r²SCAN on HSE06 geometries gives Ti in an interstitial position (Ti_i) in Ge (at the measured lattice, charge +2, spin 1, about C3v symmetry, nucleus: Ge with 4 Ge at 2.44 to 2.45 Å, 6.18 Å from the atom with the most spin, mean of 3 alike) (remark: a mean over unlike nuclei or directions) an integrated spin magnetization in the atom's Voronoi volume of 0.002 electrons. r²SCAN predicts that CdTe (space group F-43m) ((110)[1-10] shear loading, all other σij = 0) has a strain normal to the shear plane at 42% shear strain of -9.7 % and a strain normal to the shear plane at 45.5% shear strain of -10.6 %. harmonic transition-state theory on optB88-vdW//rev-vdW-DF2 predicts that the step NiCl2* + H* → NiCl* + HCl* on Si-terminated NiSi2(111) at a pre-existing H coverage of 7.8 per nm² (lateral cell area: 1.15 nm²) (remark: the same calculation in rev-vdW-DF2 missed its lab check on clean surfaces' barriers; an adsorbed state may be short-lived; the layer rearranges into a higher form than its reference, and a lower one may exist) has a log10 of the reverse rate constant in s⁻¹ at 300 °C, per site at unit coverages of 3.8. DD-PBE0 on HSE06 geometries predicts that the vacancy-Ga pair (V_O–Ga_Zr) in monoclinic ZrO2 (charge -2, spin 1/2, on the O site with 3 Zr at a mean 2.09 Å, about C1 symmetry, nucleus: Zr with 7 O at 2.04 to 2.27 Å, 3.46 Å from the atom with the most spin) (remark: not checked against measurements) has a CQ(⁹¹Zr) of -26.0 MHz. r²SCAN with HSE06 band edges gives Cr in an interstitial position (Cr_i) in ordered Ga0.75Al0.25P (space group P-43m) (ordered alloy, at the chemical-potential limit that minimizes the defect formation energy, μ_Cr = -0.19 eV referenced to the element) (remark: a lower state may be missing; the defect may not keep this charge in a larger cell; an unsure finite-size correction; not checked against measurements) a defect formation energy ΔHD,q (q = +3, EF = EV) of 1.20 eV. r²SCAN gives a Ga atom (bonded to 4 O; 3.34 Å from the defect) at an O vacancy (charge +2; the missing O was bonded to 3 Ga; nearest metals Ga at 1.7 Å, Ga at 2.0 Å, Ga at 2.8 Å, Ga at 3.3 Å and Ga at 3.3 Å) in amorphous Ga2O3 (remark: such values missed their lab check; a learned potential made the glass; includes a lasting rearrangement of the glass; the sign means little, as η is near 1) a C_Q(⁷¹Ga) of 19.5 MHz and an EFG tensor asymmetry of 0.94. r²SCAN on HSE06 geometries gives In on Si's site next to interstitial Co in diamond cubic Si (space group Fd-3m) (charge 0, spin 1, about C3v symmetry, nucleus: Si with 4 Si at 2.34 to 2.37 Å, 4.53 Å from the atom with the most spin, mean of 6 alike) (remark: the isotropic part lacks core polarization) an isotropic ²⁹Si hyperfine parameter A_iso of -5.34 MHz and an axial component b of the ²⁹Si hyperfine tensor (A∥ = a + 2b) of -0.66 MHz. LAK on r²SCAN geometries gives a Ga atom (bonded to 5 O; 3.48 Å from the defect) at an O vacancy with one H 2.3 Å away (charge -1; as H on metal; the missing O was bonded to 2 In and 2 Ga; the metals nearest to the vacant site are In at 1.8 Å, Ga at 2.2 Å, In at 2.4 Å, Ga at 2.4 Å and In at 2.8 Å) in a-InGaZnO (In:Ga:Zn = 3:2:1) (remark: such values missed their lab check; a learned potential made the glass; metals trap two of the electrons, and in HSE06 such forms are almost never as stable as charge +1; the sign means little, as η is near 1) a C_Q(⁷¹Ga) of -20.2 MHz. RPBE predicts that a single Al adatom at a close-packed step of Ni(100) (remark: the same calculation in r2SCAN+rVV10 missed its lab check on barriers) has a terrace migration energy for hopping, upper terrace of 0.622 eV, a hopping activation energy along the base of the step of 0.404 eV, a barrier for adatom descent by rolling over the step edge, from the upper-edge site of 0.846 eV, an Ehrlich–Schwoebel barrier for hopping (step-descent saddle energy minus terrace saddle energy) of 0.302 eV, an activation energy for step descent via the exchange mechanism, starting at the upper edge of 0.635 eV and an ES barrier for descent by exchange, E_saddle(step) − E_saddle(terrace) of 0.091 eV. transition-state theory on rev-vdW-DF2//r²SCAN+rVV10 gives the reaction O-Si(SiCl3)Cl2* + iPrOH → O-Si(SiCl3)Cl(OiPr)* + HCl (co-reactant's ligand exchange; following O-H* + Si2Cl6 → O-Si(SiCl3)Cl2* + HCl; the grafted Si is bonded to one O of the surface; SiCl3 = trichlorosilyl) on low-cristobalite SiO2(101) carrying 4.9 single (Q³) SiOH groups per 100 Å² (lateral cell size 1.63 nm²) (remark: r2SCAN+rVV10 missed its lab check on barriers; a higher saddle may lie on the way) a log10 k for the surface reaction of the adsorbed reactant (k in s⁻¹, 300 °C) of 6.7 and a log10 k for the surface reaction of the adsorbed reactant (k in s⁻¹, 400 °C) of 7.4. r²SCAN+rVV10 on rev-vdW-DF2 geometries predicts that an ordered monolayer of the carboxylic acid C19H38O2 (R-COOH → RCOO* + ½ H2, R = octadecyl) on bare WC(0001), ending in W (molecules packed at 3.9 per nm², 2 to a cell) (remark: not checked against measurements; a carboxylate has bent over, and binds through its carbon too) has a grafting energy per molecule from the vapour onto the ungrafted surface (favourable when negative) of -3.43 eV. r²SCAN ΔSCF gives an In atom (with a share of the trapped electrons; neighbours O at 2.14, 2.17, 2.19, 2.21 and 2.32 Å; nearest metal In at 3.00 Å; 2.94 Å from the defect) at interstitial H (charge -1; as a hydroxyl; nearest metals In at 2.3 Å, In at 2.6 Å, In at 2.7 Å, In at 2.9 Å and In at 3.0 Å) in amorphous In2O3 (remark: not checked against measurements; a learned potential made the glass; metals trap two of the electrons, and in HSE06 such forms are almost never as stable as charge +1; includes a lasting rearrangement of the glass; without the cell's charged background, about 0.2 eV higher per unit of positive charge) an In 3d BE shift vs. mean In BE of the defect-free film of 0.04 eV.